Simulation summary

[optB88-vdW] rutile SnO2 (P42/mnm), uniaxial [001] strain of +1.6%, laterally clamped: lowest optical phonon at the zone centre (negative if imaginary) = 65.66 cm⁻¹